Calculated properties

Compound  System  Functional  Remark  Result
FSG (SiOF) with 7 at.% F (modeled as Si₃₆F₈O₆₈)  reaction Si-F + H2S → Si-SH + HF of one molecule with one Si-F bond, at one 1.58 Å bond picked for a low transition state and for a low product, with the attacked Si bonded to 1 F and 3 O, and the leaving F to 1 Si, before the molecule comes  r2SCAN+rVV10  the glass is a bond-switching model  attacked-Si Bader charge 3.28 e; QTAIM charge of the leaving F atom -0.84 e
a-SiC:H (42 at.% H, Si₄₀C₄₄H₆₀)  reaction Si-H + CH3OH → Si-OCH3 + H2 of one molecule with one Si-H bond, at one 1.48 Å bond picked as typical, with the attacked Si bonded to 1 H and 3 C, and the leaving H to 1 Si, in the product  r2SCAN+rVV10  the glass is a bond-switching model  attacked-Si Bader charge 2.86 e; QTAIM charge of the molecule's O atom -1.39 e
hydrogenated amorphous silicon, with 10% H (modelled as H12Si108)  reaction Si-Si + H2S → Si-SH + H-Si of one molecule with one Si-Si bond, at one 2.45 Å bond picked for a low product, with the attacked Si bonded to 1 H and 3 Si, and the leaving Si to 4 Si at angles of 109°, 119° and 122° to the bond, in the product  r2SCAN+rVV10  a learned potential made the glass  attacked-Si Bader charge 1.13 e; QTAIM charge of the leaving Si atom 0.61 e; QTAIM charge of the molecule's S atom -0.66 e; Bader effective charge of the H atom that undergoes transfer -0.64 e
amorphous SiOC (9 at.% C, no H, modeled as Si₄₂C₁₀O₆₄)  reaction Si-O + HBr → Si-Br + H-O of one molecule with one Si-O bond, reactant complex at a single typical site: bond length 1.66 Å, Si under attack with 3 O and 1 C neighbors, departing O with 2 Si neighbors and a bond angle of 129°  r2SCAN+rVV10  the glass is a bond-switching model  attacked-Si Bader charge 3.14 e; QTAIM charge of the leaving O atom -1.64 e; QTAIM charge of the molecule's Br atom -0.16 e; Bader effective charge of the H atom that undergoes transfer 0.19 e
amorphous SiOCN containing 11 atomic percent hydrogen (modeled as Si₄₀O₄₀N₁₈C₁₀H₁₄)  reaction Si-C + HCl → Si-Cl + H-C of one molecule with one Si-C bond, reacting bond Si–C, d = 1.98 Å, one site picked for a low TS, attacked Si: 3 O, 1 C neighbours, leaving C: 2 H, 2 Si neighbours at 101°, 102°, 140° to the bond, molecule not yet present  r2SCAN+rVV10  the glass is a bond-switching model  attacked-Si Bader charge 3.09 e; QTAIM charge of the leaving C atom -1.33 e
amorphous hydrogenated silicon carbonitride (a-SiCN:H) containing 21 at.% hydrogen (Si₄₆N₃₂C₂₆H₂₈ model)  reaction Si-C + H2 → Si-H + H-C of one molecule with one Si-C bond, at one 2.03 Å bond picked for a low transition state, with the attacked Si bonded to 2 N and 2 C, and the leaving C to 4 Si at angles of 112°, 121° and 131° to the bond, before the molecule comes  r2SCAN+rVV10  the glass is a bond-switching model  attacked-Si Bader charge 2.72 e; QTAIM charge of the leaving C atom -2.41 e
amorphous SiO₂ with one OH group per six Si atoms (Si₃₆O₇₅H₆ model)  reaction Si-OH + H2S → Si-SH + H2O of one molecule with one Si-OH bond, at one 1.61 Å bond picked for a low transition state, with the attacked Si bonded to 4 O, and the leaving O to 1 H and 1 Si at an angle of 125° to the bond, at the transition state  r2SCAN+rVV10  the glass is a bond-switching model; the highest of 2 saddles  attacked-Si Bader charge 3.20 e; QTAIM charge of the leaving O atom -1.43 e; QTAIM charge of the molecule's S atom -0.51 e; Bader effective charge of the H atom that undergoes transfer 0.59 e
HfSiO₄ with an amorphous structure  reaction Si-O + HCl → Si-Cl + H-O of one molecule with one Si-O bond, transition state for attack on a representative 1.62 Å Si–O bond, attacked Si coordinated by 4 O, leaving O by 2 Si at 138° to that bond  r2SCAN+rVV10  a learned potential made the glass; other bonds change too; the attacked bond doesn't fully break  attacked-Si Bader charge 3.21 e; QTAIM charge of the leaving O atom -1.55 e; QTAIM charge of the molecule's Cl atom -0.73 e; Bader effective charge of the H atom that undergoes transfer 0.67 e
amorphous Hf2Si2O5N2  reaction Si-O + HCl → Si-Cl + H-O of one molecule with one Si-O bond, at one 1.61 Å bond picked for a low transition state, with the attacked Si bonded to 3 O and 1 N, and the leaving O to 2 Si at an angle of 176° to the bond, in the product  r2SCAN+rVV10  a learned potential made the glass; the attacked bond doesn't fully break  attacked-Si Bader charge 3.15 e; QTAIM charge of the leaving O atom -1.54 e; QTAIM charge of the molecule's Cl atom -0.76 e; Bader effective charge of the H atom that undergoes transfer 0.66 e